DFT results

TiRu3Al2 [No. 164] by DFT (LDA) (remark: doubtful: it includes the strain energy of another functional's geometry) => formation energy -0.72 eV per atom
La2CH [No. 166] by DFT-PBEsol => formation energy -0.33 eV per atom